molybdenite (MoS2) (space group P63/mmc, No. 194), H-on-S substitution by r2SCAN+rVV10 with HSE06 band edges (remark: such peaks were too low in GaN; this method missed its lab check on levels) => peak photon energy emitted if hole capture by the -1 charge state is radiative 0.74 eV
otherwise bare Si(001)-2×1 with a single-atomic-layer Ge termination, reaction PHC(CH3)3* → PC(CH3)3* + H* (decomposition of an adsorbed fragment; the group's H moves to a surface Ge atom that is three or more bonds from its site, and its P atom bonds to a surface Ge atom that is two bonds from its site) at the two atoms of one dimer (Ge-PHC(CH3)3 and Ge-H), periodic surface cell, 2.36 nm² by RPBE//r2SCAN+rVV10 (remark: r2SCAN+rVV10 missed its lab check on barriers) => E_act 1.20 eV, energy barrier of the reverse step 0.87 eV
MnCl2(10-14), reaction Mn(py)2* + 2 Cl* → Mn vacancy + MnCl2(py)2(g) (py = pyridine) at a top Mn atom (originally bonded to 5 Cl), 1.58 nm² cell by r2SCAN+rVV10 (remark: not checked against measurements; a state may be metastable) => desorption energy of the volatile etch product 2.19 eV
otherwise clean Si(001)-2×1, reaction SiCl3* → SiCl2* + Cl* (decomposition of an adsorbed fragment; the group's Cl moves to a surface Si atom that is two bonds from its site, and its Si atom bonds to a surface Si atom that is two bonds from its site) at the two atoms of one dimer (Si-SiCl3 and Si-Cl), 2.36 nm² cell by rev-vdW-DF2//r2SCAN+rVV10 (remark: r2SCAN+rVV10 missed its lab check on barriers; a state with two lone dangling bonds may have a lower, spin-polarized form) => E_act 0.78 eV, energy barrier of the reverse step 1.15 eV
the Σ13 (320)[001] symmetric tilt grain boundary in bcc Mo by DFT-PBEsol (remark: the same calculation in r2SCAN missed its lab check) => grain boundary formation energy 1.874 J m⁻²
amorphous InGaZnO4 with a low mass density of 4.75 g cm⁻³, O atom (bonded to 1 In, 1 Ga and 2 Zn at 1.86 to 2.19 Å), defect-free quenched configuration #3 by DFT-r2SCAN (remark: such values missed their lab check; a learned potential made the glass; the sign means little, as η is near 1) => ¹⁷O quadrupole coupling constant (C_Q) 1.71 MHz, η_Q 0.99
SiMe3(NHSiMe3) adsorbed on bare InP(110), adsorbed as the whole molecule, 0.68 per square nanometre by rev-vdW-DF2//r2SCAN+rVV10 (remark: the same calculation in r2SCAN+rVV10 missed its lab check) => E_ad (negative values indicate attraction to the surface) -0.80 eV
bare Ru(0001) surface, adsorbed product of the step NH3 → NH2* + H* (NH3 dissociates at a bond to H), adsorbate coverage of 0.99 per nm² by r2SCAN on r2SCAN+rVV10 geometries (remark: the product may have lower forms) => work function with the adsorbate present 4.60 eV
electron-induced loss of a singly charged chlorine cation from gas-phase SnH2Cl leaving neutral SnH2 and 2 free electrons by PBE0-D3(BJ)//ωB97X-D3(BJ) (remark: not checked against measurements) => thermochemical reaction threshold ΔE(0 K) 15.90 eV
N DB with three Ga back bonds near the Al2O3/(0001) Al0.25Ga0.75N interface, 1.0 Å into the Al0.25Ga0.75N from interface 2, the N face, (000-1), of Al0.25Ga0.75N against Al2O3, total charge 0, reaction: N• + H2 → N-H + H by DFT-r2SCAN (remark: one path at one site in one model; a doubtful saddle; no saddle lies above both ends; the start was held apart, and is no minimum; not checked against measurements) => forward activation energy 0.00 eV
(321) twin boundary in rutile TiO2 by DFT-HSE06 (remark: not checked against measurements; may depend on the cell's size; a lower structure may exist; the boundary is a wide layer) => grain boundary formation energy 0.767 J m⁻²
aqueous cleavage of the Si-H bond of Si(AsH2)(SiH3)(OH)-H (a cluster model of silicon with arsenic) by HF, 3 added explicit waters, c(etchant) = 1 mol/L, along the associative path by LC-ωPBE-D3(BJ)/SMD//B3LYP-D4 (remark: this method missed its lab check) => free energy of activation ΔG_act (25 °C, max. rise from reactants or any prior minimum) 68.2 kJ/mol, common logarithm of the transition-state theory (TST) rate per bond per second in 1 molar etchant at 25 °C 0.8
the aqueous cleavage of the Ge-Si bond of Ge(SiH3)(OH)2-SiH3 (a cluster model of SiGe) by F⁻, 6 further explicit waters, etchant at 1 mol/L, direct path with no adduct by ωB97M-V/SMD//B3LYP-D4 (remark: this method missed its lab check) => electronic energy change on forming the reactant complex from the isolated reactants -60.1 kJ/mol, electronic energy of the first transition state relative to the separated reactants (Ge-F forms and Ge-Si breaks) 63.4 kJ/mol, electronic energy of the reaction intermediate (bond broken, new group bound to the centre) relative to the isolated reactants 50.8 kJ/mol, electronic energy of the second transition state (hydrogen transfer) with respect to the isolated reactants 64.6 kJ/mol, electronic energy of the exit-channel complex relative to the separated-reactant asymptote -40.9 kJ/mol
amorphous In-Zn-O with In:Zn = 1:3, O atom (bonded to 4 Zn; 2.69 Å from the defect) at an O vacancy holding one H (charge +1; as H on metal; the missing O was bonded to 1 In and 3 Zn; nearest metals Zn at 1.7 Å, In at 2.1 Å, Zn at 2.2 Å, Zn at 2.5 Å and Zn at 3.1 Å) by LAK on r2SCAN geometries (remark: such values missed their lab check; a learned potential made the glass) => ¹⁷O quadrupole coupling constant (C_Q) 1.35 MHz
aqueous Ge(OH)3-Cl + H3PO4 reaction (Ge-Cl cleavage), 3 added explicit waters, c(etchant) = 1 mol/L, along the associative path by ωB97M-V/SMD//B3LYP-D4 (remark: this method missed its lab check) => product-complex free energy at 25 °C, referenced to the free reactants 16.1 kJ/mol
polar orthorhombic (Pca21) ZrO2 with Sr on 3.12% of the cation sites and compensating vacancies on 1.56% of the O sites, (001) film at +2% biaxial strain, one quasi-random Zr31SrO63 cell, uniform polarization reversal with oxygen crossing the cation planes, through Pbcm by HSE06 on r2SCAN+rVV10 geometries (remark: not checked against measurements) => energy barrier for polarization reversal 174.5 meV per formula unit
Si–Si bond cleavage in the silicon cluster model SiH3-SiH3 by NH2O⁻ in aqueous solution, 3 further explicit waters, etchant at 1 mol/L by PBE0-D3(BJ)/SMD//B3LYP-D4 (remark: this method missed its lab check) => relative Gibbs energy of the pre-reactive complex (25 °C, separated reactants as zero) 23.2 kJ/mol, product-complex free energy at 25 °C, referenced to the free reactants -55.4 kJ/mol
gaseous InMe(tBu), name: (tert-butyl)(methyl)indium by ωB97M-V//ωB97X-D3(BJ) => In 5p contribution to the orbital from which the electron is removed in vertical ionisation 39 %, C 2p contribution to the orbital from which the electron is removed in vertical ionisation 24 %, In 5s contribution to the orbital from which the electron is removed in vertical ionisation 22 %, H 1s contribution to the orbital from which the electron is removed in vertical ionisation 6 %, proportion of the orbital losing an electron on vertical ionization that is not described by the free atoms' occupied shells 6 %, root-mean-square radius of the orbital emptied on vertical ionisation 2.1 angstrom
lutetium-doped ZrO2 in the polar Pca2_1 phase, Lu on 6.25% of cation sites with compensating V_O on 1.56% of O sites, (111) thin film under 0% epitaxial strain, equal biaxial, one Zr30Lu2O63 SQS supercell, single-domain, Cartesian 1 along the longest lattice vector of the polar cell, 3 along +P with fluorite as the zero of polarization by DFT-PBEsol (remark: not checked against measurements) => piezoelectric coefficient e33 -1.26 C/m², piezoelectric coefficient e31 -1.15 C/m², piezoelectric coefficient e32 -1.58 C/m², piezoelectric coefficient e15 -0.18 C/m², piezoelectric coefficient e24 0.77 C/m²
C (space group Fd-3m, No. 227), substitutional Ce atom, uncharged defects, concentration 1×10^20 cm^-3 by r2SCAN + T-matrix and Boltzmann transport (remark: this method missed its lab check) => phonon heat conductivity at a temperature of 200 K 431 W/(m·K), phonon heat conductivity at a temperature of 400 K 372 W/(m·K), phonon heat conductivity at a temperature of 600 K 347 W/(m·K)
clean ruthenium (0001) versus OH-terminated amorphous HfO2 (6.7 OH/nm²), initial uptake of (cyclopentadienyl)tris(dimethylamido)hafnium after the inhibitor acetylacetone (enol) (100 Pa; a full layer wherever it stays), partial pressure of the precursor: 10 Pa by transition-state theory on r2SCAN+rVV10 (no better than guessing on published processes) (remark: this method missed its lab check on sticking probabilities; first steps on ideal surfaces, not a film's selectivity; one patch of a glass that a learned potential made; the limits are for a further step that takes 1 s or no time; this approach missed its lab check on selectivity; uptake on HfO2 is rough) => lower bound on log10(r_uptake on Ru(0001) / r_uptake on HfO2) at 250 °C 18.9, lower bound on log10(r_uptake on Ru(0001) / r_uptake on HfO2) at 350 °C 15.9, log10(uptake rate on Ru(0001) / uptake rate on HfO2) at 250 °C, upper limit 20.5, log10(uptake rate on Ru(0001) / uptake rate on HfO2) at 350 °C, upper limit 17.3
free-standing (101) slab of polar orthorhombic (Pca21) HfO2 with 8 cation layers, c as the polar axis, 3 O removed from each side per 36 Å² cell, 2 F added for every O removed by PBEsol on r2SCAN+rVV10 geometries (remark: not checked against measurements; includes the effect of the field from its faces' net charge; it may have no barrier to the lower form; only metastable) => area-normalized excess energy ΔE/2A (average of both faces, relative to the crystal and free HF and H2O at 0 K) -0.621 J m⁻², E_form referenced to monoclinic P21/c bulk and free molecular HF and H2O at 0 K -116.4 meV per cation, ΔE_rxn per O exchanged for 2 F (clean-slab reference, HF consumed, H2O formed, negative if favored) -1.962 eV
gaseous SbH2(tBu), name: (tert-butyl)dihydridoantimony by binary-encounter-Bethe (BEB) theory on Hartree-Fock orbitals with an ωB97M-V threshold (remark: not checked against measurements) => total electron impact ionisation cross-section at 70 eV 16.0 Å², total electron impact ionisation cross-section at 100 eV 15.2 Å², total electron impact ionisation cross-section at 200 eV 11.7 Å², total electron impact ionisation cross-section at 500 eV 6.66 Å², total electron impact ionisation cross-section at 1000 eV 3.99 Å²
first intermediate in the aqueous cleavage of the Si-O bond of Si(OH)2-O in the ring Si(OH)2O(Si(OH)2O)3 (a cluster model of SiO2) by HF, 3 further explicit waters, etchant at 1 mol/L, associative path; at this point: adduct by B3LYP-D4/C-PCM => length of the Si–O bond to the leaving group 1.643 angstrom, Si–F bond distance (new bond) 1.715 angstrom, angle between the newly formed bond and the leaving-group bond 94 °